According to r2SCAN meta-GGA, CuWAl6 [P4/mmm] has a lowest zone-centre optic mode frequency (negative when imaginary) of 52.42 cm-1.